Task: estimate the DFT-HSE06 result for a neutral H interstitial in Ag2CuSnTe4 [I-42m] (32-atom cell).
Answer: mean density of states in a window of roughly ±0.4 eV centred on E_F 0.324 states/eV per atom

Q: What does BEEF-vdW give for Nb2Cu4AlGa [P4/mmm]?
A: The mean density of states in a window of roughly ±0.4 eV centred on E_F is 0.539 states/eV per atom and the enthalpy of mixing ΔH_mix from the P4/mmm end members NbCu2Al and NbCu2Ga is 0.652 meV per atom.